Q: What does LDA give for a (001) slab of MgZnO2 (No. 141) (8.5 Å thick)?
A: The conduction band minimum below the vacuum level is 3.27 eV.

Task: estimate the MACE-MPA-0 (machine-learned potential) result for a neutral interstitial H atom in hcp copper (No. 194) (relative to the pure elements, supercell of 36 atoms).
Answer: E_form 0.23 eV

Q: What does PBEsol give for a neutral In-on-Sc antisite (site 2 of 2) in Sc3InN4 (No. 139) (relative to the pure elements, supercell of 32 atoms)?
A: The E_form is 4.70 eV.

Q: What does PBE give for a (001) slab of HfNi4As2 (No. 136) (9.4 Å thick)?
A: The nearest-neighbor distance averaged over all atoms is 2.398 Å, the distance between the top and bottom atomic planes of the slab is 7.941 Å and the shortest nearest-neighbor distance is 2.301 Å.

Task: estimate the r²SCAN result for In substituting for Si in Zn2SiGeAs4 (I-4) (1 in 4).
Answer: substitution energy 0.45 eV

Q: What does PW91 give for a (100) slab of ferroelectric orthorhombic hafnia (7.9 Å thick) (remark: doubtful: the cells may differ in a second way, such as a distortion that only some of them made, so their differences needn't come from the stated change)?
A: The calculated lowest direct bandgap is 4.022 eV.
Experiment gives bulk HfO2 (phase not stated) a smallest direct gap of 5.9 eV.

Q: What does r²SCAN give for HfNbMo2Co4Si4 (No. 6) (remark: doubtful: it includes the strain energy of another functional's geometry)?
A: The formation energy is -0.61 eV per atom.

Task: estimate the LDA result for a two-dimensional (2D) nanosheet of WSeTe (No. 160) (number of layers: 4) (remark: doubtful).
Answer: conduction band minimum below the vacuum level 3.32 eV

Q: What does BLYP give for a neutral Ge-on-C antisite (next to 4 Si) in GeSiC2 (No. 156) (periodic cell with 32 atoms)?
A: The calculated largest Eg near the Fermi energy is 0.464 eV and the calculated electronic gap between occupied and empty levels is 0.464 eV.

Q: What does rev-vdW-DF2 give for HfTaTe4 (No. 10) (remark: doubtful)?
A: The D(E) averaged from about 0.2 eV below to about 0.2 eV above EF is 0.536 states/eV per atom.

Task: estimate the LDA result for ZrTiSe2Te2 (No. 6).
Answer: formation energy -1.06 eV per atom

Task: estimate the LDA result for S substituting for N (4-fold site) in CdSiN2 (R3m) (1 in 14).
Answer: calculated electronic gap between occupied and empty levels 0.000 eV